Relaxed structures from a DFT study of these cases:
- an O vacancy with added F near the interface of orthorhombic HfO2(100) on amorphous SiO2
- an O vacancy near the interface of orthorhombic HfO2(100) on amorphous SiO2

They can include metastable forms and reference structures, such as a clean host or a free molecule. Learned potentials proposed many of the starting structures, and made any amorphous part.

A periodic cell (FHf50O173Si37, charge +3), relaxed in r2SCAN:
261
Lattice="11.2608 0 0 0.0512 11.2991 0 0 0 25.829" pbc="T T T"
O 9.662 7.964 0.004
O 11.165 10.227 0.04
O 6.699 1.093 0.138
O 2.871 6.002 0.109
O 4.922 7.656 0.232
O 9.261 1.928 0.318
O 0.354 6.771 0.333
O 7.238 8.848 0.267
O 2.469 10.937 0.342
O 4.845 4.175 0.407
Hf 2.367 1.842 0.986
Hf 9.063 4.108 0.975
Hf 1.1 4.98 1.044
Hf 11.26 8.589 1.2
Hf 3.586 9.355 1.156
Hf 6.804 10.704 1.241
Hf 5.863 2.8 1.339
Hf 4.619 5.899 1.302
Hf 10.411 0.615 1.432
Hf 8.187 7.382 1.406
O 8.749 10.704 1.744
O 4.205 1.603 1.784
O 10.865 3.696 1.858
O 6.557 6.183 1.863
O 1.874 8.432 1.867
O 7.649 3.323 2.423
O 5.321 10.053 2.403
O 0.938 1.082 2.454
O 2.001 3.374 2.451
O 9.883 7.906 2.548
O 3.128 5.559 2.589
O 8.849 5.587 2.579
O 6.448 1.028 2.711
O 4.157 7.863 2.664
O 10.992 10.189 2.673
O 0.696 6.124 2.944
O 5.261 4.036 3.005
O 7.476 8.611 3.006
O 3.016 10.661 2.99
O 9.756 1.616 3.119
Hf 4.603 0.523 3.614
Hf 0.237 2.834 3.635
Hf 7.027 5.096 3.646
Hf 2.414 7.297 3.626
Hf 9.229 9.662 3.709
Hf 7.908 1.809 4.016
Hf 3.406 4.06 3.998
Hf 10.243 6.288 4.023
Hf 5.638 8.552 3.981
Hf 1.254 10.835 3.982
O 3.473 1.963 4.453
O 10.285 4.221 4.524
O 5.789 6.493 4.475
O 1.238 8.746 4.486
O 8.038 11.049 4.52
O 0.497 1.278 5.025
O 7.252 3.555 5.048
O 9.512 8.078 5.049
O 5.03 10.316 5.026
O 2.733 5.797 5.082
O 1.656 3.533 5.213
O 8.419 5.807 5.206
O 10.665 10.338 5.242
O 6.12 1.295 5.29
O 3.908 8.046 5.253
O 4.633 4.239 5.712
O 0.165 6.511 5.722
O 6.896 8.787 5.708
O 2.452 11.038 5.711
O 9.109 2.014 5.758
Hf 2.29 1.794 6.271
Hf 9.054 4.069 6.286
Hf 4.544 6.314 6.268
Hf 0.054 8.599 6.256
Hf 6.802 10.862 6.271
Hf 10.316 0.627 6.599
Hf 1.341 5.104 6.64
Hf 8.069 7.391 6.59
Hf 3.629 9.636 6.615
Hf 5.817 2.869 6.65
O 6.384 6.193 7.105
O 1.893 8.524 7.13
O 8.625 10.776 7.146
O 4.099 1.723 7.196
O 10.881 3.948 7.168
O 0.828 1.122 7.59
O 9.846 7.924 7.631
O 7.596 3.421 7.702
O 3.125 5.637 7.661
O 5.392 10.197 7.681
O 8.738 5.655 7.825
O 10.983 10.164 7.796
O 6.489 1.147 7.928
O 1.974 3.368 7.91
O 4.249 7.94 7.856
O 0.751 6.232 8.334
O 9.732 1.72 8.424
O 5.226 3.939 8.414
O 7.476 8.51 8.358
O 3.063 10.766 8.375
Hf 9.156 9.704 8.834
Hf 0.178 2.865 8.932
Hf 6.907 5.196 8.893
Hf 2.477 7.387 8.854
Hf 4.721 0.63 8.951
Hf 1.212 10.784 9.119
Hf 10.167 6.381 9.164
Hf 7.887 1.918 9.31
Hf 3.404 4.009 9.329
Hf 5.647 8.672 9.296
O 5.662 6.587 9.675
O 1.196 8.723 9.663
O 10.287 4.333 9.832
O 8.169 11.19 9.91
O 3.502 1.931 9.979
O 0.604 1.206 10.11
O 2.708 5.799 10.222
O 9.562 8.137 10.224
O 10.621 10.345 10.308
O 5.052 10.424 10.332
O 7.267 3.697 10.379
O 8.375 5.947 10.377
O 3.825 8.174 10.543
O 6.142 1.447 10.571
O 1.589 3.501 10.598
O 4.627 4.288 11.03
O 0.041 6.572 11.006
O 6.955 8.914 10.976
O 9.09 2.182 11.13
O 2.199 10.781 11.092
Hf 4.431 6.373 11.412
Hf 11.297 8.674 11.358
Hf 2.16 1.526 11.496
Hf 8.994 4.247 11.482
Hf 6.761 10.949 11.633
Hf 9.989 0.432 11.654
Hf 1.207 5.212 11.816
Hf 8.197 7.508 11.814
Hf 5.891 3.037 12.064
O 6.348 6.328 12.14
F 1.839 8.231 12.235
Hf 3.518 9.621 12.23
O 10.804 3.948 12.493
O 0.287 1.447 12.622
O 8.487 11.025 12.555
O 2.974 5.813 12.779
O 9.852 8.151 12.845
O 3.519 0.809 12.86
O 11.005 10.239 12.861
O 8.755 5.782 12.961
O 6.125 1.254 13.077
O 4.597 7.738 13.115
O 5.285 10.315 13.109
O 1.896 3.222 13.228
O 7.442 3.787 13.19
Si 0.272 2.847 13.415
O 4.502 3.317 13.524
O 7.259 8.243 13.533
Si 6.06 7.191 13.553
O 0.789 5.82 13.741
Si 4.855 0.493 13.767
Si 10.339 9.236 13.984
O 2.728 9.776 14.038
Si 7.8 5.123 14.129
Si 2.272 6.069 14.296
Si 3.151 3.441 14.363
O 6.462 5.987 14.598
O 0.366 8.644 14.736
O 10.98 2.679 14.867
O 2.893 4.83 15.128
O 2.585 7.391 15.134
Si 1.931 8.877 15.109
O 9.228 9.597 15.093
O 4.785 0.668 15.378
O 2.837 2.271 15.434
O 8.69 4.957 15.452
O 0.389 0.281 15.931
Si 11.015 1.738 16.189
Si 4.09 1.805 16.352
O 9.507 7.339 16.375
O 5.004 3.156 16.487
O 9.467 1.526 16.596
Si 9.234 8.93 16.596
O 1.874 9.521 16.602
Si 9.406 5.757 16.684
O 10.799 4.998 17.007
Si 0.638 10.444 17.098
O 7.452 3.086 17.24
O 0.552 2.597 17.299
O 10.503 9.624 17.35
O 7.817 9.152 17.395
Si 5.999 3.6 17.691
Si 8.636 2.176 17.82
O 3.671 1.374 17.857
Si 11.051 3.796 18.083
O 6.07 5.178 18.081
O 8.617 5.586 18.067
O 1.008 11.246 18.455
O 7.967 0.991 18.678
O 9.679 3.112 18.651
Si 7.096 8.928 18.865
O 5.523 2.788 19.004
Si 7.308 5.814 18.951
O 5.485 9.108 19.154
Si 4.235 1.868 19.319
O 0.691 4.31 19.292
O 7.292 7.384 19.252
O 1.256 6.911 19.631
O 10.042 0.044 19.919
Si 8.453 0.107 19.935
O 7.85 9.934 19.883
Si 0.368 10.947 19.911
O 4.708 0.576 20.141
O 0.518 9.366 20.094
Si 1.162 5.441 20.305
O 3.262 2.681 20.357
O 7.442 5.061 20.367
O 3.082 8.733 20.355
Si 1.549 8.231 20.528
Si 4.69 8.812 20.558
O 2.635 5.142 20.875
O 1.04 0.465 21.093
O 5.073 4.348 21.206
O 8.041 0.874 21.274
O 5.205 7.453 21.292
Si 3.548 3.932 21.381
O 0.169 5.508 21.596
Si 4.704 0.203 21.718
Si 6.586 4.614 21.655
O 5.04 9.924 21.694
O 1.112 7.91 22.069
O 7.248 3.27 22.231
O 3.293 0.497 22.413
Si 7.274 1.675 22.403
Si 1.705 0.662 22.529
O 5.784 1.069 22.547
O 6.509 5.779 22.793
Si 0.45 6.595 22.761
Si 5.484 7.032 22.828
O 3.312 3.72 22.988
O 1.374 2.115 23.181
O 4.086 6.701 23.581
O 10.363 6.748 23.642
O 1.244 10.87 23.636
O 6.165 8.22 23.725
O 8.121 1.431 23.773
O 1.599 6.157 23.806
Si 2.481 2.894 24.095
Si 2.813 6.912 24.564
O 3.365 1.853 24.98
Si 10.16 6.423 25.219
O 2.617 8.418 25.161
Si 5.86 8.676 25.222
Si 1.137 11.069 25.215
Si 7.901 1.941 25.253
O 1.839 3.589 25.489
O 10.658 4.787 25.533
O 7.397 3.436 25.63
O 5.183 10.102 25.624
O 0.588 1.238 25.753
O 8.623 5.878 25.8

A periodic cell (FHf50O173Si37, net moment 1 μB), relaxed in r2SCAN:
261
Lattice="11.2608 0 0 0.0512 11.2991 0 0 0 25.829" pbc="T T T"
O 9.64 7.987 0.011
O 11.16 10.231 0.031
O 6.701 1.085 0.138
O 2.871 6.018 0.172
O 4.93 7.643 0.225
O 9.267 1.915 0.311
O 0.337 6.772 0.332
O 7.231 8.848 0.275
O 4.849 4.143 0.42
O 2.446 10.921 0.392
Hf 2.402 1.846 0.948
Hf 9.072 4.124 0.956
Hf 1.087 4.964 0.958
Hf 3.543 9.296 1.093
Hf 11.248 8.587 1.191
Hf 4.616 5.873 1.294
Hf 6.801 10.697 1.255
Hf 10.425 0.617 1.438
Hf 5.874 2.797 1.355
Hf 8.194 7.388 1.409
O 4.221 1.596 1.787
O 10.864 3.691 1.844
O 8.752 10.706 1.75
O 6.555 6.184 1.872
O 1.851 8.423 1.892
O 7.67 3.323 2.418
O 2.017 3.396 2.433
O 5.322 10.055 2.408
O 0.949 1.093 2.452
O 8.86 5.59 2.574
O 9.891 7.908 2.558
O 6.465 1.019 2.717
O 3.211 5.571 2.661
O 4.152 7.884 2.655
O 10.996 10.197 2.674
O 0.719 6.108 2.948
O 5.287 3.997 3.032
O 7.479 8.62 3.01
O 3.02 10.671 3.031
O 9.766 1.618 3.121
Hf 4.6 0.515 3.606
Hf 0.262 2.843 3.612
Hf 7.033 5.099 3.643
Hf 2.415 7.3 3.617
Hf 9.236 9.666 3.716
Hf 7.917 1.813 4.014
Hf 3.415 4.062 4.013
Hf 10.265 6.284 4.014
Hf 5.633 8.559 3.974
Hf 1.262 10.838 3.981
O 3.479 1.96 4.462
O 10.296 4.219 4.521
O 5.798 6.495 4.482
O 1.24 8.749 4.501
O 8.05 11.053 4.53
O 0.504 1.289 5.023
O 7.263 3.557 5.045
O 9.521 8.079 5.05
O 5.038 10.321 5.037
O 2.731 5.807 5.109
O 1.664 3.537 5.214
O 8.427 5.809 5.2
O 10.665 10.343 5.249
O 6.129 1.299 5.288
O 3.921 8.05 5.256
O 4.639 4.247 5.723
O 0.165 6.511 5.722
O 6.905 8.79 5.707
O 2.45 11.039 5.727
O 9.111 2.018 5.761
Hf 2.294 1.793 6.268
Hf 9.062 4.075 6.282
Hf 4.557 6.319 6.277
Hf 0.063 8.604 6.256
Hf 6.808 10.872 6.278
Hf 10.32 0.639 6.606
Hf 1.353 5.114 6.643
Hf 8.075 7.393 6.59
Hf 3.638 9.641 6.62
Hf 5.813 2.862 6.652
O 6.401 6.194 7.119
O 1.904 8.535 7.132
O 4.098 1.711 7.203
O 10.887 3.951 7.173
O 8.631 10.784 7.152
O 0.843 1.117 7.588
O 9.848 7.941 7.633
O 7.57 3.439 7.679
O 3.136 5.637 7.666
O 5.407 10.191 7.692
O 8.783 5.649 7.813
O 10.991 10.168 7.798
O 6.499 1.153 7.921
O 1.97 3.372 7.918
O 4.255 7.938 7.855
O 0.759 6.274 8.307
O 9.749 1.732 8.414
O 5.218 3.919 8.425
O 7.486 8.511 8.353
O 3.077 10.757 8.382
Hf 9.156 9.719 8.837
Hf 0.176 2.876 8.932
Hf 6.955 5.16 8.902
Hf 2.483 7.389 8.851
Hf 4.746 0.622 8.957
Hf 1.223 10.793 9.11
Hf 10.185 6.415 9.171
Hf 7.894 1.99 9.341
Hf 3.41 3.995 9.338
Hf 5.667 8.64 9.304
O 5.656 6.562 9.678
O 1.212 8.738 9.665
O 10.506 4.44 9.917
O 3.504 1.903 9.974
O 8.221 11.207 9.955
O 0.614 1.211 10.101
O 2.682 5.791 10.203
O 9.562 8.163 10.236
O 8.381 5.961 10.341
O 5.03 10.399 10.347
O 10.642 10.358 10.3
O 7.08 3.724 10.494
O 3.814 8.154 10.549
O 6.135 1.415 10.576
O 1.629 3.467 10.625
O 0.069 6.65 11.001
O 6.955 8.917 10.958
O 9.079 2.184 11.138
O 4.546 4.266 11.075
O 2.205 10.776 11.103
Hf 8.963 4.212 11.399
Hf 4.415 6.342 11.412
Hf 0.048 8.704 11.356
Hf 2.156 1.534 11.494
Hf 9.946 0.422 11.636
Hf 6.763 10.934 11.622
Hf 1.134 5.196 11.768
Hf 8.191 7.507 11.829
Hf 5.869 3.035 12.094
O 6.333 6.312 12.131
Hf 3.531 9.596 12.195
F 1.839 8.257 12.261
O 10.77 3.938 12.502
O 0.256 1.441 12.61
O 8.472 11.02 12.586
O 2.914 5.806 12.752
O 3.518 0.863 12.874
O 8.729 5.775 12.927
O 9.862 8.151 12.853
O 10.988 10.259 12.864
O 6.129 1.244 13.095
O 4.586 7.712 13.119
O 5.263 10.318 13.106
O 1.868 3.204 13.243
O 7.427 3.757 13.23
Si 0.243 2.837 13.404
Si 6.063 7.178 13.545
O 7.264 8.212 13.53
O 4.487 3.346 13.581
O 0.73 5.835 13.707
Si 4.844 0.497 13.759
Si 10.323 9.251 13.976
O 2.744 9.794 14.035
Si 7.794 5.115 14.103
Si 2.213 6.075 14.254
Si 3.112 3.456 14.368
O 6.448 5.961 14.591
O 0.353 8.692 14.752
O 10.981 2.668 14.876
O 2.815 4.845 15.122
O 2.542 7.392 15.105
Si 1.93 8.894 15.085
O 9.219 9.605 15.102
O 4.774 0.679 15.379
O 8.698 4.972 15.434
O 2.817 2.295 15.466
O 0.399 0.286 15.953
Si 11.021 1.742 16.197
Si 4.086 1.819 16.345
O 9.518 7.341 16.39
O 4.999 3.172 16.499
O 9.473 1.519 16.611
Si 9.236 8.929 16.595
O 1.884 9.519 16.598
Si 9.4 5.756 16.672
O 10.792 4.996 17.019
Si 0.646 10.434 17.102
O 7.455 3.088 17.23
O 0.541 2.6 17.323
O 7.82 9.149 17.407
O 10.505 9.622 17.356
Si 6.005 3.607 17.69
Si 8.631 2.176 17.822
O 3.687 1.375 17.856
Si 11.036 3.8 18.101
O 6.073 5.18 18.097
O 8.612 5.575 18.057
O 1.014 11.223 18.471
O 7.95 0.995 18.678
O 9.665 3.108 18.665
Si 7.091 8.913 18.87
O 5.547 2.783 19.002
Si 7.322 5.811 18.961
O 5.474 9.063 19.155
Si 4.262 1.858 19.315
O 0.653 4.314 19.328
O 7.312 7.378 19.274
O 1.262 6.893 19.671
O 10.022 0.014 19.888
Si 8.436 0.106 19.933
O 7.816 9.94 19.889
Si 0.355 10.93 19.92
O 4.756 0.562 20.119
O 0.508 9.35 20.11
O 3.289 2.659 20.357
O 7.457 5.055 20.376
Si 1.153 5.426 20.354
O 3.073 8.73 20.365
Si 1.543 8.223 20.561
Si 4.684 8.783 20.571
O 2.627 5.096 20.898
O 0.981 0.465 21.11
O 5.077 4.356 21.173
O 8.042 0.876 21.274
O 5.178 7.428 21.316
Si 3.566 3.903 21.401
Si 4.704 0.185 21.698
Si 6.58 4.616 21.657
O 0.179 5.508 21.65
O 5.06 9.91 21.678
O 1.109 7.911 22.096
O 7.229 3.259 22.223
O 3.27 0.458 22.328
Si 7.264 1.667 22.411
Si 1.697 0.677 22.53
O 5.775 1.054 22.538
O 6.495 5.768 22.799
Si 0.46 6.601 22.821
Si 5.455 7.015 22.864
O 3.383 3.674 23.002
O 1.397 2.151 23.13
O 4.077 6.68 23.626
O 1.25 10.896 23.645
O 10.358 6.767 23.666
O 6.162 8.212 23.726
O 8.111 1.424 23.773
O 1.61 6.178 23.859
Si 2.519 2.857 24.111
Si 2.817 6.947 24.646
O 3.316 1.739 24.944
O 2.644 8.477 25.142
Si 5.861 8.677 25.228
Si 1.148 11.073 25.232
Si 7.904 1.932 25.264
Si 10.142 6.439 25.255
O 1.879 3.582 25.475
O 10.634 4.787 25.507
O 7.408 3.432 25.616
O 5.189 10.103 25.613
O 0.586 1.241 25.755
O 8.595 5.895 25.802

A periodic cell (FHf50O173Si37, charge -1), relaxed in r2SCAN:
261
Lattice="11.2608 0 0 0.0512 11.2991 0 0 0 25.829" pbc="T T T"
O 9.642 7.987 0.011
O 11.16 10.225 0.024
O 6.696 1.086 0.135
O 2.875 6.016 0.174
O 4.932 7.637 0.227
O 9.265 1.919 0.313
O 0.344 6.78 0.326
O 7.232 8.852 0.269
O 4.851 4.151 0.404
O 2.443 10.92 0.392
Hf 2.389 1.848 0.958
Hf 9.067 4.132 0.96
Hf 1.089 4.974 0.98
Hf 3.543 9.3 1.105
Hf 11.246 8.589 1.198
Hf 4.613 5.867 1.31
Hf 6.795 10.7 1.262
Hf 10.419 0.618 1.442
Hf 5.863 2.804 1.352
Hf 8.19 7.391 1.409
O 8.747 10.711 1.742
O 4.211 1.607 1.786
O 10.858 3.694 1.843
O 6.555 6.188 1.863
O 1.85 8.424 1.885
O 0.943 1.094 2.448
O 7.657 3.328 2.41
O 2.003 3.395 2.435
O 5.311 10.057 2.406
O 8.855 5.593 2.566
O 9.883 7.911 2.558
O 6.453 1.025 2.709
O 3.179 5.567 2.651
O 4.145 7.878 2.654
O 10.989 10.2 2.669
O 0.703 6.111 2.939
O 5.266 4.024 3.009
O 7.47 8.628 2.999
O 3.017 10.675 3.025
O 9.757 1.622 3.115
Hf 4.592 0.53 3.618
Hf 0.246 2.847 3.62
Hf 7.025 5.108 3.643
Hf 2.412 7.3 3.627
Hf 9.23 9.665 3.719
Hf 7.906 1.819 4.019
Hf 3.398 4.069 4.023
Hf 10.255 6.286 4.024
Hf 5.625 8.564 3.981
Hf 1.263 10.839 3.985
O 3.466 1.974 4.463
O 10.276 4.221 4.52
O 5.782 6.499 4.467
O 1.234 8.747 4.489
O 8.042 11.06 4.516
O 0.494 1.289 5.012
O 7.246 3.564 5.028
O 9.508 8.081 5.049
O 5.026 10.329 5.035
O 2.714 5.81 5.108
O 1.641 3.545 5.215
O 8.407 5.821 5.186
O 10.669 10.327 5.231
O 6.11 1.306 5.269
O 3.914 8.055 5.252
O 4.627 4.259 5.711
O 0.151 6.504 5.716
O 6.884 8.79 5.698
O 2.441 11.049 5.723
O 9.098 2.022 5.76
Hf 2.26 1.814 6.299
Hf 9.024 4.093 6.284
Hf 4.55 6.328 6.287
Hf 0.065 8.594 6.264
Hf 6.791 10.884 6.28
Hf 10.309 0.612 6.579
Hf 8.066 7.408 6.601
Hf 3.627 9.653 6.627
Hf 5.779 2.866 6.657
Hf 1.347 5.107 6.675
O 6.398 6.196 7.109
O 1.91 8.533 7.108
O 8.622 10.73 7.101
O 4.077 1.717 7.204
O 10.837 3.956 7.194
O 0.814 1.119 7.577
O 7.532 3.446 7.644
O 9.843 7.957 7.633
O 3.126 5.649 7.654
O 5.402 10.195 7.693
O 8.79 5.678 7.797
O 10.999 10.163 7.785
O 6.502 1.156 7.893
O 1.916 3.392 7.928
O 4.25 7.945 7.853
O 0.747 6.321 8.283
O 9.711 1.544 8.389
O 5.199 3.914 8.425
O 7.483 8.515 8.352
O 3.067 10.769 8.376
Hf 9.151 9.751 8.83
Hf 6.976 5.148 8.903
Hf 2.476 7.406 8.856
Hf 4.759 0.627 8.959
Hf 11.185 2.889 8.956
Hf 1.209 10.852 9.105
Hf 10.192 6.475 9.188
Hf 7.931 2.024 9.331
Hf 3.365 3.971 9.344
Hf 5.668 8.633 9.312
O 1.218 8.785 9.638
O 5.667 6.564 9.667
O 8.178 11.19 9.944
O 3.502 1.88 9.969
O 0.598 1.268 10.109
O 10.761 4.593 10.107
O 2.675 5.795 10.176
O 9.56 8.205 10.235
O 8.413 5.968 10.311
O 10.636 10.401 10.293
O 5.019 10.408 10.356
O 7.095 3.74 10.499
O 3.813 8.159 10.546
O 6.139 1.433 10.561
O 1.722 3.469 10.717
O 0.118 6.763 10.987
O 6.938 8.906 10.963
O 4.561 4.27 11.067
O 2.168 10.781 11.102
O 9.062 2.135 11.187
Hf 9.021 4.176 11.31
Hf 0.083 8.759 11.348
Hf 4.406 6.334 11.402
Hf 2.149 1.56 11.499
Hf 6.773 10.937 11.603
Hf 9.953 0.412 11.678
Hf 1.065 5.195 11.723
Hf 8.204 7.506 11.825
Hf 5.876 3.041 12.076
O 6.335 6.313 12.111
Hf 3.533 9.63 12.187
F 1.858 8.291 12.27
O 10.749 3.907 12.543
O 0.254 1.424 12.643
O 8.475 10.962 12.588
O 2.897 5.793 12.72
O 9.879 8.159 12.843
O 3.525 0.813 12.856
O 8.734 5.769 12.892
O 11.008 10.266 12.893
O 6.14 1.239 13.077
O 4.588 7.701 13.117
O 5.284 10.304 13.112
O 7.418 3.744 13.229
O 1.857 3.165 13.289
Si 0.237 2.82 13.436
Si 6.068 7.17 13.528
O 7.277 8.197 13.529
O 4.475 3.309 13.574
Si 4.861 0.488 13.744
O 0.714 5.831 13.687
Si 10.332 9.24 13.977
O 2.758 9.796 14.049
Si 7.804 5.107 14.065
Si 2.205 6.062 14.214
Si 3.109 3.445 14.371
O 6.459 5.951 14.572
O 0.357 8.689 14.77
O 10.969 2.645 14.909
O 2.814 4.844 15.104
O 2.538 7.373 15.081
Si 1.942 8.879 15.077
O 9.23 9.596 15.111
O 4.791 0.679 15.368
O 8.705 4.971 15.409
O 2.826 2.298 15.492
O 0.416 0.267 15.971
Si 11.031 1.717 16.221
Si 4.108 1.812 16.338
O 9.533 7.328 16.393
O 5.021 3.164 16.498
Si 9.254 8.916 16.597
O 1.902 9.49 16.603
O 9.488 1.48 16.654
Si 9.404 5.74 16.651
O 10.791 4.972 17.011
Si 0.667 10.405 17.106
O 7.475 3.081 17.238
O 0.547 2.579 17.351
O 7.838 9.139 17.416
O 10.522 9.602 17.369
Si 6.021 3.602 17.687
Si 8.64 2.165 17.842
O 3.717 1.364 17.856
O 8.618 5.567 18.043
Si 11.039 3.791 18.105
O 6.082 5.176 18.093
O 1.04 11.193 18.478
O 7.942 0.998 18.706
O 9.67 3.104 18.684
Si 7.108 8.904 18.875
O 5.563 2.786 19.006
Si 7.334 5.803 18.953
O 5.491 9.06 19.163
Si 4.281 1.855 19.313
O 0.656 4.323 19.326
O 7.324 7.369 19.279
O 1.277 6.897 19.677
O 10.034 0.018 19.876
Si 8.447 0.097 19.945
O 7.835 9.928 19.898
Si 0.366 10.925 19.923
O 4.772 0.561 20.122
O 0.507 9.346 20.136
O 3.304 2.655 20.355
O 7.467 5.045 20.368
Si 1.161 5.428 20.356
O 3.083 8.737 20.366
Si 1.555 8.224 20.572
Si 4.695 8.784 20.576
O 2.632 5.087 20.898
O 0.987 0.469 21.111
O 5.083 4.355 21.177
O 8.062 0.854 21.296
O 5.183 7.428 21.321
Si 3.573 3.897 21.404
Si 4.71 0.187 21.7
Si 6.59 4.612 21.652
O 0.186 5.512 21.651
O 5.068 9.912 21.683
O 1.129 7.906 22.105
O 7.242 3.252 22.211
O 3.274 0.461 22.324
Si 7.275 1.661 22.417
Si 1.701 0.681 22.534
O 5.782 1.056 22.538
O 6.51 5.767 22.791
Si 0.472 6.598 22.829
Si 5.462 7.008 22.869
O 3.388 3.667 23.004
O 1.399 2.157 23.127
O 4.085 6.664 23.625
O 1.254 10.899 23.643
O 10.368 6.769 23.667
O 6.162 8.208 23.73
O 8.116 1.425 23.779
O 1.623 6.168 23.858
Si 2.518 2.859 24.121
Si 2.827 6.943 24.651
O 3.31 1.736 24.945
O 2.656 8.476 25.131
Si 5.857 8.674 25.234
Si 1.147 11.071 25.234
Si 7.901 1.935 25.271
Si 10.146 6.441 25.259
O 1.877 3.585 25.481
O 10.637 4.794 25.513
O 7.406 3.435 25.609
O 5.185 10.101 25.612
O 0.58 1.239 25.749
O 8.594 5.898 25.793
